| Crystal | Symmetry | Theory | Remark | Highest zone-center phonon frequency [cm-1] |
|---|---|---|---|---|
| Ti2O3S | C2, No. 5 | DFT-PBEsol | without LO-TO splitting | 1006 |
| Na3CuSn2S6 | P6_3, No. 173 | DFT-r2SCAN | without LO-TO splitting | 332 |